Computed values

Within PBEsol+U, AlNbO4 (F-43m) is found to have an electron effective mass m* of 2.30 m_e.

Rb2AuAgSe2 (C2/m) was studied in BEEF-vdW, where its electron effective mass m* equals 0.51 m_e.

Ba2SeH2 (P-3m1, trigonal) was studied in r²SCAN+D4, where its electron effective mass m* equals 0.66 m_e.

ScBa2TaO6 (Amm2, orthorhombic) was studied in r2SCAN (remark: doubtful: two programs disagree under PBEsol), where its electron effective mass m* equals 0.68 m_e.

Ca3VO4 (P2/c, monoclinic) was studied in HISS (remark: doubtful), where its electron effective mass m* equals 0.76 m_e.

Within HISS, HgCd2S2Te (P3m1, trigonal) is found to have an electron effective mass m* of 0.11 m_e.

CsKCdS2 (P3m1) was studied in r2SCAN, where its electron effective mass m* equals 0.25 m_e.

MgZn4S3Te2 (R3m, rhombohedral) was studied in r2SCAN, where its electron effective mass m* equals 0.18 m_e.

CsSr2F5 (I4/mmm, tetragonal) was studied in WC, where its electron effective mass m* equals 0.51 m_e.

Within PBEsol+D3, Li2GeI4 (C2/m, monoclinic) is found to have an electron effective mass m* of 0.28 m_e.

Within HSE06, CdCoS2 (P-4m2) (remark: not the ground state) is found to have an electron effective mass m* of 0.80 m_e.

Sr5MgN2Sb2 (I4/mmm, tetragonal) was studied in r2SCAN, where its electron effective mass m* equals 0.13 m_e.

Mg3BeS4 (R-3m) was studied in r²SCAN+D4, where its electron effective mass m* equals 0.39 m_e.

Within r2SCAN, LiCuS (F-43m, cubic) is found to have an electron effective mass m* of 0.24 m_e.

Cd2SiGeP2Bi2 (C2) was studied in HISS, where its electron effective mass m* equals 0.04 m_e.

Within r2SCAN, CsScGeBr6 (P312, trigonal) (remark: doubtful) is found to have an electron effective mass m* of 8.11 m_e.